DFT (r2SCAN) gives a neutral O vacancy in SrPt2O6 in P-31m (27-atom cell, from the pure elements) a formation enthalpy of 1.9 eV.

HISS predicts that C substituting for Ge (next to 2 Ge and 2 Si) in SiGe in P-4m2 (1 in 32) has a calculated largest eigenvalue gap in the neighborhood of the Fermi level of 1.210 eV and a calculated occupied-unoccupied gap of 1.210 eV. In the lab, Si0.5Ge0.5 (alloy, amorphous) shows an optical gap of 1.45 eV (film, hydrogenated a-Si,Ge:H, about 50 at.% Ge, glow discharge, Tauc plot).

r2SCAN+SOC gives the orthorhombic NbV2W3Mo6(010) surface in Cmmm (14.0 Å film) (remark: doubtful: it includes the strain energy of another functional's geometry) a surface energy per unit area of 3.7 J/m².

DFT (r2SCAN) gives rhombohedral LiTl2TiCl6 in R-3 a lattice parameter along the a axis of 7.023 Å and a c-axis length of 17.11 Å.